With r2SCAN+rVV10, we obtain for tetragonal Cs$_2$PdBr$_4$ (space group P4/mmm) a gap's change for 1% of stretch in the plane of 4 meV.